DFT results

AlGaAs2O8 (space group I-4m2); HSE06 (remark: doubtful: it includes the strain energy of another functional's geometry); mixing enthalpy with respect to I41/amd GaAsO4 and I41/amd AlAsO4: 2.769 meV per atom